DFT results

When a B interstitial defect in Ni₃Si (trinickel silicide) (space group Pm-3m, #221) (preferred site, B with 6 Ni nearest neighbors, B₂H₆ as B source and H₂ as by-product) is calculated with r2SCAN+rVV10 on rescaled r2SCAN geometries (remark: not checked against measurements), the heat of solution without zero-point correction is 1.01 eV and the zero-point-corrected dissolution energy (zero-point term from r²SCAN) is 0.71 eV.
When an In atom (neighbours O at 2.09, 2.12, 2.17, 2.22, 2.24 and 2.32 Å; nearest metal Ga at 3.21 Å; 3.74 Å from the defect) at an O vacancy holding one H (charge 0; as H on metal; the missing O was bonded to 1 In and 2 Ga; nearest metals In at 1.9 Å, Ga at 2.0 Å, Ga at 2.3 Å, Ga at 3.2 Å and Ga at 3.6 Å) in indium gallium oxide (amorphous, 1 In per 5 Ga) is calculated with LAK on r2SCAN geometries (remark: not checked against measurements; a learned potential made the glass; the isotropic part lacks core polarization; this form is never the stable one in HSE06), the ¹¹⁵In Fermi contact hyperfine coupling is -23.9 MHz, the ¹¹⁵In hyperfine interaction along the principal axis of weakest coupling is -23.3 MHz, the intermediate-magnitude principal value of the ¹¹⁵In hyperfine tensor is -23.7 MHz and the strongest principal hyperfine coupling to the indium-115 nucleus is -24.7 MHz.